DFT results

Zr5NiSb3 (P6_3/mcm, #193)
functional: DFT-r2SCAN
electrons per atom (filled shells, Sb 5p): 3.6
band centre from the Fermi level (filled shells, Sb 5p): -3.70 eV

Y2RhPt3Ge4 (P-4m2, #115)
functional: DFT-r2SCAN
electrons per atom (filled shells, Y 4d): 2.0
band centre from the Fermi level (filled shells, Y 4d): -2.83 eV
electrons per atom (filled shells, Rh 4d): 8.4
band centre from the Fermi level (filled shells, Rh 4d): -3.00 eV
electrons per atom (filled shells, Pt 5d): 8.9
band centre from the Fermi level (filled shells, Pt 5d): -4.30 eV